YIn2AlO6 in R3, rhombohedral, +0.8% [0001] uniaxial strain
functional: DFT-PBE
remark: doubtful
hole effective mass (harmonic mean over directions): 2.463 m0

KBaTi2O6 in P4/mmm, tetragonal, under biaxial strain of +1.6% in the (001) plane
functional: SevenNet-0 (machine-learned potential)
cell volume per atom: 13.1 Å³/atom

ZrSnO4 in C2, monoclinic
functional: HSE06@PBE
calculated E_gap: 4.34 eV

TiSiC2 in R3m, rhombohedral, +1.6% [0001] uniaxial strain
functional: HSE06+D3(BJ)
calculated E_gap: 2.00 eV

GeSc2S2Te2, isolated sheet, -1% in-plane biaxial strain
functional: DFT-HSE06
calculated E_gap: 0.00 eV

NaLuS2 in R-3m, rhombohedral, [1-100]–[11-20] shear strain: +1.2%
functional: DFT-r2SCAN
remark: doubtful
electron effective mass: 0.51 m0

WPCl, isolated sheet
functional: rSCAN
remark: doubtful
ionization potential: 6.57 eV

YSc2AlN4 in P1, triclinic, P1-type order, 58% pairs of dissimilar atoms
functional: DFT-HSE06
remark: doubtful: it includes the strain energy of another functional's geometry
E − E(Cm order, 54% unlike pairs): 27.04 meV atom⁻¹

GeSiO4 in Cmmm, orthorhombic
functional: PET-OMat-S (machine-learned potential)
remark: without LO-TO splitting
highest optical phonon frequency at Γ: 840 cm⁻¹

GaAlAsBi in I212121
functional: DFT-r2SCAN
remark: doubtful: the gap is so narrow that the bands may be inverted
hole effective mass (harmonic mean over directions): 0.056 m0

ZrTa2 in Fd-3m, cubic
functional: DFT-r2SCAN
cell volume per atom: 20.2 Å³/atom

Ge4SeS3 in Pm, monoclinic
functional: DFT (LDA)
hole effective mass (harmonic mean over directions): 0.441 m0

HfSiC2 in R3m, rhombohedral
functional: optB88-vdW
remark: doubtful: it includes the strain energy of another functional's geometry
formation energy per atom: -0.18 eV atom⁻¹

Li3PS4 in I-42m, tetragonal, under biaxial strain of -0.75% in the (110) plane
functional: HSE06@PBE
calculated E_gap: 3.90 eV

ZrTi3MoN5 in R3m, -2.4% biaxial strain in the (0001) plane
functional: DFT-PBEsol
cell volume per atom: 9.6 Å³/atom

AgCu3As4S4 in Pm, monoclinic
functional: PW91
density of states within about 0.4 eV of the Fermi energy: 0.099 states/eV per atom